Calculated properties

Formula & Space group & Case & Functional & Remark & Result \\
\hline
free-standing (10-10) film of 8 cation layers cut from hexagonal (P-3m1) La$_2$O$_3$ & - & hkl relative to a 3.9 Å × 3.9 Å × 6.1 Å cell, unpassivated & r2SCAN+rVV10 & not checked against measurements & surface stress f$_{xx}$ (x along the 3.93 Å cell edge, tensile > 0) 3.57 N/m; surface stress perpendicular to the 3.93 Å cell edge (tensile positive) -0.77 N/m; magnitude of the shear component of the surface stress along the 3.93 Å axis 0.36 N/m \\
amorphous Ga-Zn-O with Ga:Zn = 1:2 & - & Zn atom (neighbours O at 1.88, 1.90 and 1.92 Å; nearest metal Ga at 3.08 Å; 2.07 Å from the defect) at an O vacancy with one H 2.1 Å away (charge 0; as H on metal; the missing O was bonded to 1 Ga and 3 Zn; the metals nearest to the vacant site are Ga at 1.7 Å, Zn at 2.1 Å, Zn at 2.4 Å, Zn at 2.4 Å and Zn at 3.3 Å) & LAK on r2SCAN geometries & a learned potential made the glass; it may ionize in a larger cell; this form is never the stable one in HSE06 & s-channel spin population in the atom's projector augmented-wave sphere 0.000 electrons; p-projected spin density integrated over the atomic PAW sphere 0.004 electrons; n$_d$↑ − n$_d$↓ in the atom's PAW sphere 0.012 electrons \\
4H-SiC(000-1), with one H on each top C atom, after replacing 9.2 H per nm² by Br & - & 0.98 nm² cell & r2SCAN+rVV10 & a rebuilt layer, which a real surface needn't reach; on the hexagonally stacked one of this polytype's two terraces; this method missed its lab check on level shifts & valence band edge of the top half of the slab, referenced to the vacuum level -5.15 eV; E$_{LUMO}$ − E$_{vac}$ for the upper half of the slab -3.57 eV \\
near-interface C dangling bond backed by three Si, Al$_2$O$_3$ on 4H-SiC(0001) & - & 0.9 Å into the 4H-SiC from interface 2, the C face, (000-1), of 4H-SiC against Al2O3, total charge 0, reaction: C-H + H′2 → C-H′ + HH′ & r2SCAN+rVV10 + transition-state theory with a kT/h prefactor & one path at one site in one model; the same calculation in HSE06 missed its lab check & decadic logarithm of the forward rate constant in 1/s, corrected for zero-point energy, at 125 °C -4.2; decadic logarithm of the forward rate constant in 1/s, corrected for zero-point energy, at 400 °C 3.0; common logarithm of the zero-point-corrected back-reaction rate in s⁻¹ at 125 °C -4.2; common logarithm of the zero-point-corrected back-reaction rate in s⁻¹ at 400 °C 3.0 \\
CH3Br adsorbed on Si-terminated Mo5Si3(110) & - & - & rev-vdW-DF2 & - & ΔZPVE on adsorption 0.01 eV; total net Bader charge summed over the adsorbate atoms 0.00 e; work function change upon adsorption at one adsorbate per 1.01 nm² -0.89 eV; highest harmonic wavenumber of the adsorbate 3114 cm-1 \\
reaction Ru(C6H6)(chd)* → Ru(C6H6)* + chd* on Al-terminated RuAl(100) precovered with 22.3 Ru per nm² & - & 1.61 nm² cell, chd: 1,3-cyclohexadiene & harmonic transition-state theory on rev-vdW-DF2 & this method missed its lab check on clean surfaces' barriers; the search may have missed a lower arrangement of the layer; no saddle, and the path may rise further; may be too fast, as any rise to the separated fragments isn't counted & log10 of the reaction probability per gas-surface collision at 300 °C 0.0 \\
α-Al$_2$O$_3$ (0001) (hydroxylated, bridging OH: 15.3 nm⁻²) & - & C atom (in a molecule with no bond to the surface; bonded to 2 H, N and C; one of 2 alike) of intact adsorbed SiMe3(NEt2), adsorbate coverage of 0.73 per nm² & r2SCAN+rVV10 & - & smallest bond length d(C–H) 1.09 Å; maximum bond distance r$_{max}$(C–H) 1.10 Å; interatomic distance between bonded C and N atoms 1.47 Å; interatomic distance between bonded C atoms 1.53 Å; height along the surface normal, measured from the adsorbate-free slab's topmost heavy atom 2.9 Å \\
clean GaN(10-10) & - & ordered monolayer of the thiol C11H25NS (R-SH → RS* + H*, R = 11-aminoundecyl, H* on a surface anion), packing density 2.43 molecules/nm², 2 per supercell & BEEF-vdW on rev-vdW-DF2 geometries & this kind of calculation missed its lab check; such changes were mostly too negative & vacuum level shift ΔE$_{vac}$ on coating, excluding band bending -0.58 eV \\
the gas-phase protolysis GeH2F2 + HF → GeHF3 + H2 & - & - & PBE0-D3(BJ)//ωB97X-D3(BJ) & - & H(products) − H(reactants) at 298 K -51.8 kJ/mol \\
pristine Rh(111) slab & - & band of the skeletal bend at Mo bonded to five F and three Rh (mixed with the Mo-F stretch of F bonded to Mo and Rh; the higher in wavenumber of 2 such; one mode per cell) at the reacting site after the step MoF6 → MoF5* + F*, 1.0 nm² supercell & rev-vdW-DF2 & such values missed their lab check in r2SCAN+rVV10; the product may have lower forms & harmonic vibrational wavenumber ν̃ 336 cm-1 \\
diamond cubic silicon & - & complex formed by a substitutional In impurity and a substitutional Ga impurity (In$_{\mathrm{Si}}$–Ga$_{\mathrm{Si}}$), spin state with total moment 1 μB for defect charge -1 and 0 μB for defect charge -2 & HSE & the pair isn't bound at some charges & ΔQ (-1/-2) 1.68 amu^½ Å; maximum displacement of any atom between the q = -1 and q = -2 geometries 0.10 Å \\
amorphous In-Ga-O with In:Ga = 2:1 & - & Ga atom (bonded to 4 O; 3.98 Å from the defect) at an O vacancy (charge 0; the missing O was bonded to 4 In; nearest metals In at 1.7 Å, In at 1.9 Å, In at 2.3 Å, In at 2.4 Å and Ga at 3.5 Å) & r²SCAN & such values missed their lab check; a learned potential made the glass; it may ionize in a larger cell; the sign means little, as η is near 1 & ⁷¹Ga quadrupolar coupling constant C_Q -22.0 MHz; η (EFG) 0.97 \\
the reaction HBr* → Br* + H* on Si-terminated tetragonal MoSi2(112) precovered with 6.5 Br per nm² & - & 1.24 nm² cell & optB88-vdW//rev-vdW-DF2 & the same calculation in rev-vdW-DF2 missed its lab check on clean surfaces' barriers; the surface itself rearranges; the layer has a lower arrangement that the search missed & transition-state energy relative to the adsorbed reactant 0.46 eV \\
monoclinic hafnium oxide & P2$_1$/c, no. 14 & complex formed by the O vacancy and N incorporated on the O sublattice (V$_{\mathrm{O}}$–N$_{\mathrm{O}}$), 4-fold Hf-coordinated O site (mean distance 2.20 Å) and 3-fold Hf-coordinated O site (mean distance 2.08 Å), total magnetic moment 1 μB for q = +2 and 0 μB for q = +1, metastable configuration for q = +2 & r²SCAN & one charge is never the lowest (negative U); such values missed their lab check & effective vibrational quantum ħΩ at charge +2 along the generalized coordinate Q between charge states +2 and +1 22 meV; energy released on relaxing charge state +1 from the equilibrium geometry of charge state +2 to its own 1.15 eV; HR factor, q = +1, starting at the q = +2 geometry 37; effective vibrational quantum ħΩ at charge +1 along the generalized coordinate Q between charge states +2 and +1 26 meV; free-to-bound emission linewidth at 0 K (electron capture in charge state +2) 0.51 eV \\
CH$_3$C(O)CC(CH$_3$)O adsorbed on the Co/Si-terminated CoSi$_2$(110) surface & - & - & RPBE//rev-vdW-DF2 & the same calculation in rev-vdW-DF2 missed its lab check; the surface itself rearranges & E$_f$ [CH$_4$(g)/H$_2$O(g)/H$_2$(g) reference] 6.24 eV \\
Sb-doped ZnSe (F-43m, 6.25% of Se sites substituted, 1.4×10²¹ cm⁻³) & - & without spin-orbit coupling, periodic arrangement of neutral dopant atoms, undoped bulk r2SCAN cell dimensions & HSE06 on r2SCAN geometries & not checked against measurements & theoretical E$_g$ (undoped host) 2.377 eV \\
bare monoclinic WO3(001) & - & etch step *OH + *OH → *O + H2O(g) (H2O forming from OH and a neighbouring OH; once the site has reacted with 2 HCl), 1.08 nm² cell & r2SCAN+rVV10 & the initial surface may have a lower form & zero-point energy correction to the reaction energy, products separated -0.06 eV \\
reaction ZrCp2Cl2(g) + 2 SiH3N(CH3)2(g) → ZrSi2(s) + 6 C2H4(g) + 2 HCN(g) + 2 HCl(g) & - & - & r2SCAN+rVV10//rev-vdW-DF2 & this method missed its lab check, putting depositions too far uphill & reaction energy from total electronic energies 9.12 eV; Gibbs free energy of reaction at 200 °C and 1 bar partial pressure of each gas 3.67 eV; Gibbs free energy of reaction at 300 °C and 1 bar partial pressure of each gas 2.61 eV; Gibbs free energy of reaction at 400 °C and 1 bar partial pressure of each gas 1.55 eV \\
beta-gallium oxide & - & complex formed by Mg incorporated on the Ga sublattice and In incorporated on the Ga sublattice (Mg$_{\mathrm{Ga}}$–In$_{\mathrm{Ga}}$), charge +1, spin 1, on the Ga site with 6 O at a mean 2.00 Å and the Ga site with 6 O at a mean 2.00 Å, about C1 symmetry, nucleus: O with 2 Ga at 1.91 to 2.10 Å and 1 Mg at 2.12 Å, 3.17 Å from the atom with the most spin & r2SCAN on HSE06 geometries & in a test radical the isotropic part was over 25% off the all-electron value & isotropic ¹⁷O hyperfine constant A$_{iso}$ -46.7 MHz; A$_{dip}$(¹⁷O) (A∥ = A$_{iso}$ + 2A_dip) -56.3 MHz \\
N vacancy with added H and F near the interface of Al2O3 on GaN(0001) & - & 1.5 Å into the GaN from its (0001) gallium-face interface with Al$_2$O$_3$ (interface 1) & r²SCAN & one site in one model; the defect moves or rebonds away from this site; includes a wider rearrangement of the stack; a lower state of another sort isn't counted; its depth differs with its charge; not checked against measurements & energy to remove the bound H and F as free atoms at constant charge +3 6.90 eV; binding energy (positive if bound) relative to a free H atom and a free F atom (Fermi level at the VBM of GaN) 6.90 eV \\
hydroxylated α-cristobalite SiO$_2$(101) (single silanols, 4.9 OH/nm²) & - & reaction In-O-H* + TiCl4 → In-O-TiCl3* + HCl (next cycle's ligand exchange; following O-H* + InMe3 → O-InMe2* + CH4 and then O-InMe2* + H2O → O-InMe(OH)* + CH4 and then O-InMe(OH)* + H2O → O-In(OH)2* + CH4; the grafted In is bonded to one O and one OH of the surface), 1.63 nm² surface cell & r2SCAN+rVV10 & other bonds change too; the starting surface has a lower form & out-of-plane dipole moment change per cell from the starting surface to the transition state (outward positive) -0.41 e Å; energy of the slab's highest occupied state with respect to vacuum after reaction and desorption of any gaseous byproduct -8.27 eV; vacuum-referenced LUMO level of the slab after the step and desorption of any gaseous product -4.19 eV; change in outward dipole moment per cell from the pre-reaction to the post-reaction surface (any gaseous product removed) -0.49 e Å \\
dissociation of adsorbed N$_2$O into adsorbed NO and N on C$_6$H$_6$-precovered Mo(110) (1.7 C$_6$H$_6$ per nm²) & - & 1.75 nm² surface supercell & r2SCAN+rVV10//rev-vdW-DF2 & not checked against measurements; an adsorbed state may be short-lived; it may split as it lands & reaction energy relative to isolated adsorbed species, without coadsorbate interactions -2.35 eV \\
InAlP2 (P-4m2) with O on 6.25% of the P sites (1.4×10²¹ cm⁻³) & - & ordered alloy, periodic array of neutral dopants, at the undoped r2SCAN lattice, no spin-orbit coupling & HSE06 on r2SCAN geometries & not checked against measurements; one dopant per cell can't show mixed charge states & number of itinerant carriers in the host bands per dopant 0.00 \\
a-InGaZnO$_4$ cooled at a rate of 270 × 10¹² K/s & - & In atom (with a share of the trapped electrons; neighbours O at 2.09, 2.16, 2.23 and 2.49 Å; nearest metal In at 2.75 Å; 3.03 Å from the defect) at interstitial H (charge -1; as a hydroxyl; nearest metals Zn at 2.3 Å, Zn at 2.4 Å, In at 3.0 Å, Ga at 3.0 Å and In at 3.0 Å) & LAK on r2SCAN geometries & such values missed their lab check, which had only other elements; a learned potential made the glass; metals trap two of the electrons, and in HSE06 such forms are almost never as stable as charge +1 & C_Q(¹¹⁵In) -280 MHz; η (EFG) 0.22 \\